{"formula": "single Sb adatom at a close-packed step on vicinal Mo(110)", "xc": "GGA-PBEsol", "energy at the step's foot relative to the terrace [eV]": -0.523}
{"formula": "ALD surface step Al(N(CH3)2)F2* → AlF2* + N(CH3)2* on the Al/Rh-terminated RhAl(110) slab", "xc": "r²SCAN+rVV10//rev-vdW-DF2", "remark": "the same calculation in rev-vdW-DF2 missed its lab check", "activation barrier from the adsorbed reactant [eV]": 0.78, "energy of the transition state relative to the gas-phase reactant [eV]": -1.93}
{"formula": "otherwise H-covered 4H-SiC(0001)", "case": "reaction CH3* + H* → CH4(g) (recombinative desorption) at two neighbouring top atoms (Si-CH3 and Si-H), 0.98 nm² cell", "xc": "r²SCAN+rVV10", "remark": "charges from the smooth valence density", "Bader charge of the reacting H atom at the transition state [e]": 0.13, "Bader charge of the reacting C atom at the transition state [e]": -0.52}
{"formula": "amorphous oxide with a metal composition of In:Ga:Zn = 2:3:1", "case": "O atom (bonded to 1 In and 2 Ga; 3.03 Å from the defect) at interstitial H (charge +1; as a hydroxyl; nearest metals Ga at 2.4 Å, In at 2.4 Å, Zn at 2.5 Å, Ga at 2.6 Å and Ga at 2.9 Å)", "xc": "LAK on r²SCAN geometries", "remark": "such values missed their lab check; a learned potential made the glass", "quadrupole coupling C_Q of ¹⁷O [MHz]": 5.55}
{"formula": "2H-WSe2", "case": "point defect O_Se, 2H polytype, at the measured lattice, charge 0, C3v symmetry, local vibrational mode: the highest of 3", "xc": "r²SCAN", "isotope shift of the harmonic wavenumber (¹⁸O in place of ¹⁶O at the defect's O) [cm-1]": -28.2}
{"formula": "MFM capacitor at 0 V (ferroelectric: Pca21 ZrO2 (111), both electrodes: Cu (111))", "case": "6 cation layers, mismatch taken up by straining the fcc Cu, abrupt interfaces, no domain walls, P = 0 taken at cubic fluorite", "xc": "r²SCAN+rVV10", "remark": "not checked against measurements; the electrode is strained by up to 5.3%", "out-of-plane polarization in the film's middle as a share of the bulk's [%]": 94}
{"formula": "Si(100)(2×1) with two F atoms per dimer (one on each Si)", "case": "etch step (*Si)2(*SiF)SiF + H2O(g) → (*Si)2SiF(OH) + *SiHF (H2O breaking the Si-Si dimer bond), simulation box with 1.18 nm² in-plane area", "xc": "rev-vdW-DF2//r²SCAN+rVV10", "remark": "not checked against measurements", "adsorption energy before reaction (negative if bound) [eV]": -0.45, "reaction energy (from the separated reactants to the product) [eV]": -1.16}
{"formula": "Ti5Si3", "sg": "P6_3/mcm", "case": "point defect O_i, ground-state site, O–Ti coordination number 6, oxygen uptake from H2O with H2 evolution", "xc": "r²SCAN+rVV10 on rescaled r²SCAN geometries", "remark": "not checked against measurements", "solution energy (without zero-point energy) [eV]": -3.39, "solution energy (with zero-point energy from r2SCAN) [eV]": -3.63}